V_O in amorphous In-Ga-O (In:Ga = 3:1 at. ratio), 180-atom model no. 5 by HISS + transition-state theory with r²SCAN prefactors (remark: a learned potential made the glass; not checked against measurements; corrected for the glass's own relaxation) => activation energy E_a for diffusion of the defect with charge +2 between 100 and 400 °C 1.62 eV, log10 of the Arrhenius prefactor of the diffusivity in cm²/s for charge +2 between 100 and 400 °C -0.9
Ni substituting for Sc at the Σ5 (310)[001] symmetric tilt grain boundary in L1_2-Al₃Sc, 1.06 nm² per solute atom by DFT (PBEsol) (remark: not checked against measurements; the solute relaxes over 1 Å off that site) => E_seg at the most stable segregation site, relative to a substitutional site in bulk Al₃Sc (negative if bound) -1.09 eV
rhombohedral lanthanum aluminum oxide, Sr_La defect, most stable geometry for each charge state by hybrid DFT (HSE06) (remark: rough, as the host's stress is far from linear; the supercell may bias an open shell's anisotropy; it may have changed its form; not checked against measurements) => strain-induced shift in formation energy under -2% in-plane biaxial strain on (001), q = +1, E_F = E_VBM 19 meV
TaAl3 (I4/mmm), D022 structure, in shear on (110) along [1-10], other stresses relaxed by DFT (r2SCAN) (remark: past the first instability in r2SCAN) => τ_true at shear strain γ = 17.5% 11.4 GPa, τ_true at shear strain γ = 18.8% 11.6 GPa, τ_true at shear strain γ = 21% 11.3 GPa, τ_true at shear strain γ = 24.5% 9.22 GPa
Zr4Al3 (P6/mmm), antisite disorder, long-range order parameter 0.01, where 1 is ordered and 0 random by DFT (PBEsol) (remark: the lattice partly rebuilt itself on relaxing; a cell changed shape, which a film might not allow) => root-mean-square displacement of atoms from their ideal lattice positions 1.03 angstrom, maximum principal strain across cells, referenced to the volume-matched perfect crystal, with an uncertainty of up to 2 percentage points 6.9 %
initially bare Si0.5Ge0.5(100), with buckled dimers (p(2×2)), after adsorbing 1.6 H per nm², reaction H(g) → H(surface), 1.23 nm² cell by r²SCAN+rVV10 (remark: this method missed its lab check on metals; one random arrangement of the alloy) => ΔE_r averaged over coverage from 0 to this value -3.13 eV
cubic diamond (carbon), Bᵢ defect, M_tot = 1 μ_B at q = 0, M_tot = 0 μ_B at q = -1 by hybrid DFT (HSE06) (remark: the same atoms are lower as another defect; may be a broken-symmetry spin state; it has rearranged away from the named sites; other motions may carry the capture; such barriers missed their lab check, and real ones can be far lower) => activation barrier for capture of an electron at charge 0, Marcus model 1.98 eV
sapphire (aluminium oxide), Re_Al defect, charge -1, spin 1/2, about C1 symmetry, nucleus: Re with 6 O at 2.08 to 2.13 Å, part of the defect and with the most spin by hybrid DFT (HSE06) => local spin population from Voronoi analysis 0.777 electrons, s-orbital spin population in the atom's PAW sphere 0.008 electrons, PAW-sphere p spin population of the atom 0.008 electrons, d-projected spin magnetization within the atom's PAW sphere 0.788 electrons
CH₂CHCHC* → CHCHCHC* + H* on Al/Cu-terminated η2-CuAl(001) (axes b < c < a) by rev-vdW-DF2 (remark: not checked against measurements) => ΔE of reaction with adsorbates at infinite separation 0.41 eV
the aqueous cleavage of the Si-F bond of Si(SiH3)3-F (a cluster model of silicon after a halogen's etch) by acid hydrolysis with H3O⁺, 2 further explicit waters, etchant at 1 mol/L, direct path with no adduct by ωB97M-V/SMD//B3LYP-D4 (remark: this method missed its lab check; the change with temperature is unreliable; probably too high, as the hydronium must stay beside the bond) => Gibbs free energy of activation ΔG‡ at 80 °C for the greatest climb from the reactants or any previously reached minimum 85.7 kJ/mol, log10(k_Eyring/s⁻¹) per bond at 80 °C with 1 mol/L etchant 0.2, Gibbs free energy of activation ΔG‡ at 160 °C for the greatest climb from the reactants or any previously reached minimum 99.3 kJ/mol, log10(k_Eyring/s⁻¹) per bond at 160 °C with 1 mol/L etchant 1.0
Cl diffusion along the coincidence interface of Cu(111) with two sheets of graphene, graphene strained by -1.5% and -1.5% to fit a 12:13 surface-cell match at 16.1° rotation by r²SCAN+rVV10 (remark: the same calculation in r2SCAN missed its lab check; an idealized interface) => diffusion barrier of the Cl_CuV_Cu pair along [1̄01] 0.79 eV, diffusion barrier of the Cl_CuV_Cu pair along [12̄1] 0.79 eV, migration energy of the Cl interstitial or interstitialcy along [1̄01] 0.22 eV, migration energy of the Cl interstitial or interstitialcy along [12̄1] 0.22 eV
α-PdCl₂, (110) surface, reaction Pd* + Cl* + HI(g) → PdI* + HCl(g) at a top Pd atom (originally bonded to 4 Cl), A = 1.55 nm² per surface cell by RPBE//r²SCAN+rVV10 (remark: not checked against measurements) => energy of reaction for ligand uptake -0.56 eV